First-principles data

| Crystal | Space group | Method | Result |
|---|---|---|---|
| AgLiTaNbO6 | #146 | MACE-MPA-0 (machine-learned potential) | formation energy -2.39 eV atom⁻¹ |
| ordered In0.5Ga0.5Se0.5Te0.5 | #160 | PBE+D3(BJ) | cell parameter a 4.060 Å; lattice parameter c 24.85 Å; calculated density 5.491 g/cm³; average distance from each atom to its closest neighbor 2.647 Å |
| SrEuCuO4 | #107 | MACE-MPA-0 (machine-learned potential) | frequency of the lowest Γ-point optical mode (negative values denote imaginary frequencies) 76.76 cm^-1 |
| TiSiN2O | #9 | DFT-PBEsol | formation energy -1.80 eV atom⁻¹ |